Simulation summary

[DFT (PBEsol)] (101) surface of α-cristobalite SiO2 with 4.9 Q³ silanols/nm², band of the O-H stretch of weakly hydrogen-bonded OH bonded to Si (the lower in wavenumber of 2 such; one mode per cell) at the reacting site after the step O-MoOCl3* + H → O-MoOCl2* + HCl (earlier: MoOCl4 binds at O-H and loses Cl as HCl), 1.6 nm² cell (remark: the product may have lower forms): average length of the stretching bonds = 0.984 angstrom